Simulation summary

Task: estimate the HSE result for NaBaV3O9 in P-6c2, No. 188.
Answer: calculated least direct gap 4.63 eV